{"formula": "KO2Sb", "sg": "C2/c", "xc": "r2SCAN", "isochoric specific heat at 298 K [J/(g K)]": 0.437}